{"compound": "a-In-Zn-O (cation ratio In:Zn = 1:5)", "system": "Zn atom (bonded to 4 O; 3.77 Å from the defect) at interstitial H (charge -1; as H on metal; nearest metals Zn at 1.6 Å, Zn at 1.9 Å, Zn at 2.1 Å, Zn at 3.0 Å and Zn at 3.1 Å)", "method": "DFT (r2SCAN)", "remark": "such values missed their lab check; a learned potential made the glass; usually not the lowest form at this charge", "quadrupole coupling C_Q of ⁶⁷Zn [MHz]": 23.8, "field-gradient asymmetry η": 0.24}
{"compound": "a-In-Zn-O (cation ratio In:Zn = 5:1)", "system": "O atom (bonded to 4 In; 3.71 Å from the defect) at an O vacancy (charge 0; the missing O was bonded to 2 In and 1 Zn; nearest metals In at 1.2 Å, In at 2.1 Å, Zn at 2.2 Å, Zn at 3.1 Å and In at 3.4 Å)", "method": "LAK on r2SCAN geometries", "remark": "such values missed their lab check; a learned potential made the glass", "quadrupole coupling C_Q of ¹⁷O [MHz]": 3.34}
{"compound": "Hf0.5Zr0.5O2/SiO2 bilayer on (001) silicon", "system": "Si atom (bonded to 4 O at 1.57 to 1.70 Å; 3.5 Å from the defect's centre; 0.9 Å into the amorphous Hf0.5Zr0.5O2 from the SiO2/Hf0.5Zr0.5O2 interface nearest the channel's lower face) at an O vacancy (charge +2; 2.3 Å into the amorphous SiO2 from the SiO2/Hf0.5Zr0.5O2 interface nearest the channel's lower face) in a stack", "method": "r2SCAN ΔSCF on HSE06 geometries", "remark": "atoms' shifts narrowly missed their lab check; one small model of the interface; includes a wider rearrangement of the stack; atoms move off their sites; a final state kept from drawing electrons into an empty level; the frozen core made Si's shifts 12% too large in test molecules", "core-level Si 2p binding-energy shift (relative to the same atom without the defect) [eV]": -0.27}
{"compound": "a-In-Ga-O (cation ratio In:Ga = 1:5)", "system": "O atom (bonded to 1 In and 2 Ga; 1.72 Å from the defect) at an O vacancy (charge +2; the missing O was bonded to 2 In and 2 Ga; nearest metals Ga at 1.7 Å, Ga at 2.2 Å, In at 2.5 Å, In at 2.9 Å and Ga at 3.1 Å)", "method": "HSE06 on r2SCAN geometries", "remark": "such values missed their lab check; a learned potential made the glass; includes a lasting rearrangement of the glass", "quadrupole coupling C_Q of ¹⁷O [MHz]": 4.72}
{"compound": "cubic Y2O3", "system": "vanadium substituting for Y, at the Y site with 6 O neighbors (average distance 2.28 Å), spin moment 2 μB in the 0 charge state and 3 μB in the -1 charge state", "method": "hybrid DFT (HSE06)", "remark": "such barriers missed their lab check, and real ones can be far lower", "classical capture barrier from the configuration-coordinate curves (electron capture at charge 0) [eV]": 0.02, "Marcus capture barrier (electron capture at charge 0) [eV]": 0.02}
{"compound": "amorphous multicomponent oxide with In, Ga and Zn cations in a mole ratio of 3:2:1", "system": "In atom (with a share of the trapped electrons; neighbours O at 2.15, 2.24 and 2.32 Å; nearest metal Ga at 2.67 Å; 4.01 Å from the defect) at interstitial H (charge -1; as a hydroxyl; nearest metals Ga at 2.4 Å, In at 2.7 Å, Ga at 2.8 Å, Ga at 3.0 Å and Ga at 3.0 Å)", "method": "DFT (r2SCAN)", "remark": "not checked against measurements; a learned potential made the glass; metals trap two of the electrons, and in HSE06 such forms are almost never as stable as charge +1; without the cell's charged background, about 0.2 eV higher per unit of positive charge; with the core hole its sign may differ", "initial-state In 1s binding-energy shift (relative to its element's mean in the defect-free film) [eV]": 0.18, "initial-state In 1s binding-energy shift (relative to the same atom without the defect) [eV]": -0.21}
{"compound": "shorted capacitor of polar (Pca21) Hf0.5Zr0.5O2 (001) on Ti-ended TiN(111) and under Ta(110)", "system": "8 cation planes thick, ordered alloy, rock-salt TiN and bcc Ta strained to fit the film, abrupt single-domain model, polarization counted from cubic fluorite, at the bottom electrode", "method": "PBEsol with a finer k-mesh on r2SCAN+rVV10 geometries", "remark": "the same calculation in r2SCAN+rVV10 missed its lab check; includes any change in the interface's bonding", "change in the electron barrier on polarization switching (pointing away from the electrode minus toward it) [eV]": 0.50}
{"compound": "zinc-blende AlAs", "space_group": "F-43m", "system": "Be on Al's site next to Si on Al's site, charge 0, Cs symmetry, local vibrational mode: the highest of 3", "method": "DFT (r2SCAN)", "harmonic wavenumber [cm-1]": 473, "harmonic wavenumber (64-site cell, one k-point) [cm-1]": 486}
{"compound": "the second transition state in the aqueous cleavage of the Si-N bond of Si(SiH3)3-NHSiH3 (a cluster model of silicon-rich nitride) by water", "system": "3 further explicit waters, in pure water, associative path; at this point: Si-N breaks and H transfer", "method": "B3LYP-D4/C-PCM", "Si-N distance (bond to the leaving group) [Å]": 1.839, "magnitude of the imaginary frequency [cm-1]": 586}
{"compound": "a-Ga-Zn-O (cation ratio Ga:Zn = 1:1)", "system": "O atom (bonded to 1 Ga and 3 Zn; 3.47 Å from the defect) at an O vacancy holding one H (charge +1; as H on metal; the missing O was bonded to 1 Ga and 3 Zn; nearest metals Zn at 2.0 Å, Zn at 2.0 Å, Ga at 2.1 Å, Zn at 2.1 Å and Ga at 3.2 Å)", "method": "LAK on r2SCAN geometries", "remark": "such values missed their lab check; a learned potential made the glass", "quadrupole coupling C_Q of ¹⁷O [MHz]": -2.33}
{"compound": "monoclinic ZrO2", "system": "C substituting for O, defect of charge -2 on a 3-coordinated O site, orientation average, excluding phonon scattering by free carriers", "method": "HSE06 (partly with r2SCAN force constants) + T-matrix and Boltzmann transport", "remark": "the same calculation in r2SCAN missed its lab check on dopants that give free carriers; the defect's scattering is probably a little low; the host's anharmonic force constants fit less well than usual", "threshold defect concentration (lowering the lattice thermal conductivity at 300 K by 10%) [cm⁻³]": 6.5e+19}
{"compound": "hydroxylated wurtzite ZnO(0001), with 5.6 bridging OH per nm²", "system": "reaction O-H* + SnCl4 → O-SnCl3* + HCl (first ligand exchange), in-plane supercell area of 1.08 nm²", "method": "transition-state theory on RPBE//r2SCAN+rVV10", "remark": "r2SCAN+rVV10 missed its lab check on barriers; other bonds change too; the polar slab has an unscreened field; the products lie above the transition state", "log10 of the rate constant of crossing the barrier in s⁻¹ (from an intermediate, 100 °C)": -3.8, "log10 of the rate constant of crossing the barrier in s⁻¹ (from an intermediate, 200 °C)": -0.1, "log10 of the rate constant of crossing the barrier in s⁻¹ (from an intermediate, 300 °C)": 2.3, "log10 of the rate constant of crossing the barrier in s⁻¹ (from an intermediate, 400 °C)": 4.0}